Calculations on orthorhombic cadmium aluminum oxide CdAl$_2$O$_4$ (space group Imma) ((001) in-plane biaxial strain of +4.5%, no out-of-plane cell relaxation) with DSH yield a theoretical E$_g$ (direct) of 4.648 eV.